Within DFT (r2SCAN), a dilute niobium atom occupying a ruthenium lattice site in rutile-type RuO2 (remark: with a chemical potential of -1.38 eV for the replaced atom) is found to have an E_sol relative to the pure solute element of -6.74 eV.
Within DFT (r2SCAN), a dilute solid solution of chromium in nickel silicide Ni2Si (Pnma, no. 62) (remark: it replaces Ni; with a chemical potential of -0.64 eV for the replaced atom) is found to have an E_sol relative to the pure solute element of 0.25 eV.
Within DFT (r2SCAN), a dilute solid solution of zirconium in tantalum arsenide TaAs (I41md, no. 109) (remark: it replaces Ta; with a chemical potential of -0.93 eV for the replaced atom) is found to have an E_sol relative to the pure solute element of -1.93 eV.
A dilute solid solution of niobium in barium gold germanide BaAu3Ge (P4/nmm, no. 129) was studied in DFT (r2SCAN) (remark: it replaces Au; with a chemical potential of -0.32 eV for the replaced atom), where its E_sol relative to the pure solute element equals 1.07 eV.
A dilute solid solution of lanthanum in ErCu4Al8 intermetallic (I4/mmm, no. 139) was studied in DFT (r2SCAN) (remark: it replaces Er; with a chemical potential of -1.85 eV for the replaced atom), where its E_sol relative to the pure solute element equals -1.72 eV.
Within DFT (r2SCAN), a dilute solid solution of manganese in molybdenum sulfide Mo15S19 (P63/m, no. 176) (remark: it replaces S; with a chemical potential of -1.47 eV for the replaced atom) is found to have an E_sol relative to the pure solute element of -0.09 eV.
Within DFT (r2SCAN), a dilute P solute in B20 FeGe (P213) (remark: it replaces Ge; with a chemical potential of 0.0 eV for the replaced atom) is found to have an E_sol relative to the pure solute element of -0.43 eV.
Within DFT (r2SCAN), a dilute oxygen atom occupying a nitrogen lattice site in Ti4C3N (Pm-3m, no. 221) (remark: with a chemical potential of -3.18 eV for the replaced atom) is found to have an E_sol relative to the pure solute element of -5.20 eV.